At the hybrid DFT (HSE06) level, a titanium–hydrogen defect pair (Ti_{Hf}–H_{i}) in o-hafnia (space group Pca21, no. 29) (charge 0, spin 1/2, about C1 symmetry, nucleus: Ti with 7 O at 2.08 to 2.34 Å and 1 H at 2.30 Å, part of the defect and with the most spin) (remark: not checked against measurements; the electron may be partly the host's own) shows a quadrupole coupling eQVzz/h of ⁴⁷Ti of 56.3 MHz and a field-gradient asymmetry η of 0.56.

At the hybrid DFT (HSE06) level, a gallium–titanium defect pair (Ga_{Zr}–Ti_{Zr}) in m-zirconium dioxide (charge 0, spin 1/2, about C1 symmetry, nucleus: Ti with 7 O at 1.85 to 2.48 Å, part of the defect, 1.96 Å from the atom with the most spin) (remark: not checked against measurements; a lower, rearranged state exists) shows a quadrupole coupling eQVzz/h of ⁴⁷Ti of 24.3 MHz and a field-gradient asymmetry η of 0.59.

At the r2SCAN on HSE06 geometries level, Cr on Ti's site in anatase TiO2 (space group I41/amd) (charge 0, spin 1, about C2v symmetry, nucleus: Ti with 6 O at 1.86 to 2.04 Å, 3.02 Å from the atom with the most spin, mean of 2 alike) (remark: not checked against measurements) shows a quadrupole coupling eQVzz/h of ⁴⁷Ti of 10.3 MHz.

According to hybrid DFT (HSE06), Mg on In's site next to Ti on In's site in bixbyite In2O3 (space group Ia-3) (charge +1, spin 1/2, on the In site with 6 O at a mean 2.18 Å and the In site with 6 O at a mean 2.19 Å, about C1 symmetry, nucleus: Ti with 6 O at 1.93 to 2.06 Å, part of the defect, 1.93 Å from the atom with the most spin) (remark: not checked against measurements; a lower, rearranged state exists) has a quadrupole coupling eQVzz/h of ⁴⁷Ti of -16.5 MHz and a field-gradient asymmetry η of 0.55.

At the PBEsol on HSE06 geometries level, a titanium–hydrogen defect pair (Ti_{Ga}–H_{i}) in beta-gallium(III) oxide (charge +1, spin 1/2, on the Ga site with 6 O at a mean 2.00 Å, about C1 symmetry, nucleus: Ti with 6 O at 1.95 to 2.21 Å, part of the defect and with the most spin) (remark: not checked against measurements) shows a quadrupole coupling eQVzz/h of ⁴⁷Ti of -26.4 MHz.

At the DD-PBE0 on HSE06 geometries level, Mo on Ti's site in tetragonal SrTiO3 (space group I4/mcm) (charge -1, spin 3/2, about C4h symmetry, nucleus: Ti with 6 O at 1.88 to 1.99 Å, 3.9 Å from the atom with the most spin, mean of 6 alike) (remark: not checked against measurements; some of the distortion may be the host's own) shows a quadrupole coupling eQVzz/h of ⁴⁷Ti of -11.9 MHz.

At the DD-PBE0 on HSE06 geometries level, a titanium–nitrogen defect pair (Ti_{Si}–N_{i}) in 4H-silicon carbide (4H polytype, charge 0, spin 1/2, on the quasi-cubic site of Si, about Cs symmetry, nucleus: Ti with 1 N at 1.92 Å and 4 C at 2.01 to 2.06 Å, part of the defect, 1.92 Å from the atom with the most spin) (remark: not checked against measurements) shows a quadrupole coupling eQVzz/h of ⁴⁷Ti of -49.5 MHz.

At the DD-PBE0 on HSE06 geometries level, a lanthanum–titanium defect pair (La_{Hf}–Ti_{Hf}) in hafnon (hafnium orthosilicate) (charge +1, spin 1, about C1 symmetry, nucleus: Ti with 7 O at 1.91 to 2.10 Å, part of the defect, 3.03 Å from the atom with the most spin) (remark: not checked against measurements) shows a quadrupole coupling eQVzz/h of ⁴⁷Ti of -14.4 MHz.